DFT results

We ran optB88-vdW on WReSe4 in Cm and found that its electronic density of states near the Fermi level (within about 0.2 eV) is 0.385 states/eV per atom.

We ran PBEsol on a selenium substitutional on nitrogen (SeN) (site 3 of 4) in GeSi2N4 in P21/m (1 in 16) and found that its length of lattice vector a is 7.645 angstrom, its length of lattice vector b is 2.963 angstrom, its lattice parameter c is 7.980 angstrom, its ⟨dNN⟩ (dopant site, 3-fold coordination) is 2.407 angstrom and its per-atom volume change ΔV/V0 is 1.773 %.

We ran PBEsol on TiCr2S4 in C2/m and found that its electronic density of states near the Fermi level (within about 0.2 eV) is 0.517 states/eV per atom, its spin polarization P close to the Fermi level is 27.20 % and its maximum local spin moment is 2.410 Bohr magnetons.

We ran rVV10 on a neutral Al vacancy (10-fold site) in RuCuAl4 in R-3m (24-atom cell) and found that its electronic density of states near the Fermi level (within about 0.4 eV) is 0.450 states/eV per atom.

When LuAlO3 in R3c is calculated with LDA, the electron effective mass is 0.37 m₀.

We ran LDA on V4CaNa2O12 in P4/nbm (remark: doubtful: it includes the strain energy of another functional's geometry) and found that its ΔEf is -2.71 eV atom⁻¹.

When a neutral native oxygen interstitial (O_i) in SnTiPb2O6 in I4mm (30-atom cell) is calculated with PBEsol, the largest displacement of a host atom is 0.586 angstrom.

When an atomically thin sheet of Ga2SeS in P3m1 (1 layer) is calculated with PBE+D3(BJ), the average distance from each atom to its closest neighbor is 2.420 angstrom, the vertical distance between the top and bottom atoms is 4.750 angstrom and the length of lattice vector a is 3.691 angstrom.